Calculated properties

crystal  space group  system  theory  result
ZrC  -  film, in (110) orientation,, approximately 8 Å thick, with Nb on the outermost Zr sites  DFT-PBEsol  average distance from each atom to its closest neighbor 2.215 Å; vertical height h between the lowest and highest atoms 6.452 Å; distance from a substituted site to the nearest host atom in the film 2.103 Å
MgAg2La  -  film, in (110) orientation,, approximately 10 Å thick, indexed in the ordered unit cell, with Pb on the outermost La sites  DFT-PBEsol  average distance from each atom to its closest neighbor 2.956 Å; vertical height h between the lowest and highest atoms 7.329 Å; distance from a substituted site to the nearest host atom in the film 2.921 Å
ordered Ta0.25Nb0.75N  Imm2  (1 0 0)-oriented surface, film thickness 4.4 Å  DFT-PBEsol  average distance from each atom to its closest neighbor 2.025 Å; film thickness t from the outermost nuclear positions 2.931 Å; shortest interatomic distance 1.977 Å
cubic TiC  -  (1 1 0)-oriented surface, film thickness 7.7 Å  DFT-PBE  average distance from each atom to its closest neighbor 2.112 Å; film thickness t from the outermost nuclear positions 6.135 Å; shortest interatomic distance 2.044 Å
L10 FePt  P4/mmm  (1 0 1)-oriented surface, film thickness 13.1 Å  DFT-PBEsol  average distance from each atom to its closest neighbor 2.622 Å; film thickness t from the outermost nuclear positions 10.83 Å; shortest interatomic distance 2.607 Å
Cu2HfP2  P-3m1  (10-11)-oriented surface, film thickness 8.6 Å  DFT-PBEsol  average distance from each atom to its closest neighbor 2.325 Å; film thickness t from the outermost nuclear positions 8.481 Å; shortest interatomic distance 2.232 Å
CrB-type YGe  Cmcm  (0 0 1)-oriented surface, film thickness 11.9 Å  DFT-PBE  average distance from each atom to its closest neighbor 2.800 Å; film thickness t from the outermost nuclear positions 10.17 Å; shortest interatomic distance 2.579 Å
CoPtAl2  P4/mmm  (1 1 0)-oriented surface, film thickness 4.2 Å  DFT-PBE  average distance from each atom to its closest neighbor 2.510 Å; film thickness t from the outermost nuclear positions 2.239 Å; shortest interatomic distance 2.476 Å
B6C3SeS2  -  two-dimensional (2D) nanosheet  DFT-PBEsol  average distance from each atom to its closest neighbor 1.711 Å; vertical height h between the lowest and highest atoms 2.869 Å; lattice parameter a 4.979 Å; average bond length from Se to its 3 closest atoms 2.032 Å; average bond length from S to its 3 closest atoms 1.867 Å
PtPdSi2  Pmn2_1  (0 1 0)-oriented surface, film thickness 5.6 Å  DFT-PBEsol  average distance from each atom to its closest neighbor 2.398 Å; film thickness t from the outermost nuclear positions 4.467 Å; shortest interatomic distance 2.371 Å
Ir2B3  C2/m  (1 0 0)-oriented surface, film thickness 10.5 Å  DFT-PBE  average distance from each atom to its closest neighbor 1.966 Å; film thickness t from the outermost nuclear positions 9.068 Å; shortest interatomic distance 1.733 Å
Ti4Al2CN  P-3m1  (10-10)-oriented surface, film thickness 7.8 Å  DFT-PBEsol  average distance from each atom to its closest neighbor 2.210 Å; film thickness t from the outermost nuclear positions 6.892 Å; shortest interatomic distance 2.012 Å
TiNiGe2  Pmn2_1  (1 1 0)-oriented surface, film thickness 9.8 Å  DFT-PBE  average distance from each atom to its closest neighbor 2.446 Å; film thickness t from the outermost nuclear positions 8.022 Å; shortest interatomic distance 2.326 Å
AlSb  F-43m  (110) surface, 11.0 Å film  DFT-PBE  average distance from each atom to its closest neighbor 2.683 Å; film thickness t from the outermost nuclear positions 9.327 Å; shortest interatomic distance 2.661 Å
WN  P6_3mc  (10-10)-oriented surface, film thickness 7.6 Å  DFT-PBE  average distance from each atom to its closest neighbor 1.981 Å; film thickness t from the outermost nuclear positions 5.968 Å; shortest interatomic distance 1.925 Å
anti-CdI2-type Ti2O  -  (10-10)-oriented surface, film thickness 5.2 Å  DFT-PBE  average distance from each atom to its closest neighbor 2.027 Å; film thickness t from the outermost nuclear positions 3.738 Å; shortest interatomic distance 1.981 Å